## Ti-Co-Al compound Ti2CoAl3 (P4/mmm)
MACE-MPA-0 (machine-learned potential) results
lowest zone-centre optic mode frequency (negative when imaginary): 143.8 1/cm

## Cu2CdPbSTe3 (Cm)
DFT (r2SCAN) results
average volume per atom: 28.7 Å³ per atom

## LaTeF (P6_3/mmc)
DFT-PBEsol results
Debye temperature from elastic constants: 285.5 K

## Tl2ZrBr5I (I4mm), on the lattice of Cs2ZrBr5I
DFT (r2SCAN) results
calculated E_g^dir: 2.454 eV

## BSi2Bi (I-42d)
vdW-DF2 results
near-Fermi-level density of states (DOS, window half-width ≈ 0.2 eV): 0.124 states/eV per atom

## Cd6S5Se (R3m)
DFT (LDA) results
remark: doubtful: it includes the strain energy of another functional's geometry
formation energy from the elements: -0.63 eV atom⁻¹

## Cs3Li3Bi2 (R-3m)
DFT-PBEsol results
remark: doubtful
average high-frequency dielectric constant: 7.076
direction-averaged n(0): 2.660

## Ta2NiIrPt2Zn2 (C222), -0.8% biaxial strain in the (001) plane
CHGNet 0.3.0 (machine-learned potential) results
lowest zone-centre optic mode frequency (negative when imaginary): 16.70 1/cm